Computed values

The (110) surface of Pt2Ni5Ga2 [C2/m] (10.1 Å film) was studied in HSE06, where its density of electronic states g(E) within roughly 0.2 eV on either side of the Fermi level equals 0.594 states/eV per atom. Within SCAN+rVV10, rhombohedral NbMo6 [R-3m, No. 166] is found to have a density of electronic states g(E) within roughly 0.2 eV on either side of the Fermi level of 0.482 states/eV per atom. IrRhNi2Al4 [R-3m] was studied in HSE06, where its density of electronic states g(E) within roughly 0.2 eV on either side of the Fermi level equals 0.443 states/eV per atom. The (11-20) surface of trigonal SrMgAu2Ge2 [P-3m1, No. 164] (11.1 Å film) was studied in r2SCAN (remark: doubtful), where its density of electronic states g(E) within roughly 0.2 eV on either side of the Fermi level equals 0.428 states/eV per atom. The (110) surface of tetragonal TiPdAu [I4mm, No. 107] (9.4 Å film) was studied in MVS, where its density of electronic states g(E) within roughly 0.2 eV on either side of the Fermi level equals 0.715 states/eV per atom. The (11-20) surface of rhombohedral V3Ru4Zn [R-3m, No. 166] (10.5 Å film) was studied in PBEsol, where its density of electronic states g(E) within roughly 0.2 eV on either side of the Fermi level equals 0.778 states/eV per atom. tetragonal YHfNi [P4/nmm, No. 129] was studied in HSE06, where its density of electronic states g(E) within roughly 0.2 eV on either side of the Fermi level equals 0.792 states/eV per atom. Within LDA, the (100) surface of orthorhombic Pd3Se2 [Cmcm, No. 63] (7.1 Å film) (remark: doubtful) is found to have a density of electronic states g(E) within roughly 0.2 eV on either side of the Fermi level of 0.540 states/eV per atom. Within r2SCAN, the (010) surface of orthorhombic Ag5Al [Cmmm, No. 65] (18.1 Å film) (remark: doubtful) is found to have a density of electronic states g(E) within roughly 0.2 eV on either side of the Fermi level of 0.309 states/eV per atom. Within LDA, a (110)-cut slab of Sc2HfCu (about 9 Å thick (on the ordered crystal's own axes)) is found to have a density of electronic states g(E) within roughly 0.2 eV on either side of the Fermi level of 1.109 states/eV per atom. Within TM, the (11-20) surface of CrB2 [R-3m] (8.7 Å film) is found to have a density of electronic states g(E) within roughly 0.2 eV on either side of the Fermi level of 0.392 states/eV per atom, an electron spin polarization in an energy window around EF of 4.39 % and a largest on-site spin moment of 1.310 Bohr magnetons. Within r2SCAN, the (110) surface of tetragonal MgInSnBi [P4mm, No. 99] (9.7 Å film) (remark: doubtful) is found to have a density of electronic states g(E) within roughly 0.2 eV on either side of the Fermi level of 0.349 states/eV per atom.